DFT results

evGW@r2SCAN gives magnesium metavanadate (#12) a computed electronic band gap of 6.03 eV. GGA-PBEsol gives CuPtZr4 (#123) a bulk modulus B_0 of 132 GPa. GGA-PBEsol gives the (100) surface of Pd2NiF8 (C2/m) (4.5 Å film) (remark: not the ground state; doubtful) a magnetization M of 0.06 μB/atom. r²SCAN gives CuGeTi (#139) a mean density of states in a window of roughly ±0.4 eV centred on E_F of 0.398 states/eV per atom. r²SCAN predicts that neutral Va_Hf in HfN4Nb2Zr (#156) (32-atom host supercell, chemical potentials taken from the elemental phases) has an energy of formation of 2.86 eV. HSE predicts that SrB2S4 (P2/m) has a computed largest E_g near the Fermi energy of 3.488 eV and a computed energy separation between the highest filled and lowest empty states of 3.488 eV. optPBE-vdW predicts that neutral Sb_Cu in CuSb3Zr5 (#193) (cell size N_atoms = 36) has a mean density of states in a window of roughly ±0.4 eV centred on E_F of 0.562 states/eV per atom. optB88-vdW predicts that a neutral H interstitial in La3Ru2 (R-3c) (30-atom cell, La-rich) (remark: doubtful: it includes the strain energy of another functional's geometry) has an energy of formation of 0.29 eV. r²SCAN predicts that the (100) surface of AuAg2In (I-4m2) (4.2 Å film) (remark: doubtful) has a mean density of states in a window of roughly ±0.2 eV centred on E_F of 0.292 states/eV per atom. r²SCAN gives neutral Va_Sc in GaInN4Sc2 (#47) (cell size N_atoms = 32) (remark: doubtful: the moment doesn't fit the electron count, so bands are partly filled on this k-mesh) a total magnetization of the cell of 2.831 Bohr magnetons and a maximum local spin moment of 0.332 Bohr magnetons. HSE gives Pd_Nb in fergusonite yttrium niobate (#15) (1 in every 8 substituted) (remark: doubtful: the cells may differ in a second way, such as a distortion that only some of them made, so their differences needn't come from the stated change) an average bond length at the dopant site (4 nearest neighbors) of 1.915 angstrom. r²SCAN gives a neutral Cr-on-Sn antisite in CrPd6Sn (P4/mmm) (32-atom cell) a mean density of states in a window of roughly ±0.4 eV centred on E_F of 0.984 states/eV per atom, a degree of spin polarisation around E_F of 42.10 %, a total magnetization of the cell of 16.47 Bohr magnetons and a maximum local spin moment of 3.602 Bohr magnetons. HSE gives the (010) surface plane of Ag2AsS4Tl (#23) (6.8 Å thick film) an ionization energy of 5.91 eV. r2SCAN+SOC predicts that neutral Va_N in Z phase (CrNNb) (cell size N_atoms = 24) has a mean density of states in a window of roughly ±0.4 eV centred on E_F of 0.437 states/eV per atom. GGA-PBEsol gives a (001) slab of scandium arsenide (thickness ~14 Å, Ti replacing the outermost Sc atoms) a mean density of states in a window of roughly ±0.2 eV centred on E_F of 0.578 states/eV per atom. r²SCAN gives In_Al in AlBaSnZn2 (#107) (1 in every 5 substituted) a mean density of states in a window of roughly ±0.4 eV centred on E_F of 0.325 states/eV per atom.